Crystal  Case  Functional  Remark  Result
a Ga dangling bond (backed by three N) with Si in place of the Ga near the interface of Si3N4 on the polar faces of GaN  0.6 Å into the GaN from interface 1, the Ga face, (0001), of GaN against Si3N4  r2SCAN meta-GGA  one site in one model; the same calculation in HSE06 missed its lab check  E(+2/+1) − EV, with EV of GaN 1.00 eV; E(+1/0) − EV, with EV of GaN 1.76 eV
near-interface Ga vacancy, SiO₂ on the polar faces of GaN  depth 0.6 Å in GaN, interface 1 = Ga-polar (0001) GaN meeting SiO₂, 3 N + 1 O nearest neighbours  HSE06 hybrid DFT  one site in one model; includes a wider rearrangement of the stack; not converged with the cell's size; this method missed its lab check  E(+3/+1) − EV, with EV of GaN 1.06 eV; EC − Et (+3/+1, GaN) 2.15 eV; thermodynamic charge-state transition energy (+3/+1) measured from the valence band top of amorphous SiO₂ 2.10 eV; conduction band minimum of amorphous SiO₂ minus the (+3/+1) charge transition level 5.37 eV